Simulation summary

[HSE] Ga₂Al₃Sb₅ (Cm, no. 8): mean Sb–neighbor distance (4 nearest neighbors) = 2.667 Å
[HSE] In₃GaAl₄Sb₃As₅ (Pm, no. 6): mean Sb–neighbor distance (4 nearest neighbors) = 2.675 Å, mean As–neighbor distance (4 nearest neighbors) = 2.564 Å
[HSE] InGaAl₄SbAs₅ (Cm, no. 8): mean Sb–neighbor distance (4 nearest neighbors) = 2.605 Å, mean As–neighbor distance (4 nearest neighbors) = 2.510 Å
[r²SCAN] AlB₃PSb₂As (Pm, no. 6): mean Sb–neighbor distance (4 nearest neighbors) = 2.383 Å
[HSE] YScTa₂Ir₄Sb₂P₂ (Pm, no. 6): mean Sb–neighbor distance (4 nearest neighbors) = 2.715 Å, mean P–neighbor distance (4 nearest neighbors) = 2.607 Å
[r²SCAN] Ga₂Al₆P₆BiSb (Cm, no. 8): mean Sb–neighbor distance (4 nearest neighbors) = 2.587 Å, mean Bi–neighbor distance (4 nearest neighbors) = 2.628 Å
[r²SCAN] SrPt4Sb6 (C2/c): mean Sb–neighbor distance (4 nearest neighbors) = 2.698 Å
[HSE] In2SbAsS6Se2 (P1): mean Sb–neighbor distance (4 nearest neighbors) = 2.377 Å